1. Ru (P6_3/mmc), pair of Cu atoms, each substituting for Ru,, 96-site supercell, 2.69 Å apart, on lattice sites 2.71 Å apart, sharing 4 host neighbours: r²SCAN change in relaxation volume upon pair formation 0.0 Å3, largest shift in position of any host atom 0.03 Å, q_Bader(Cu) 0.05 e, shortest Cu-Ru interatomic distance 2.65 Å, off-center displacement of Cu 0.01 Å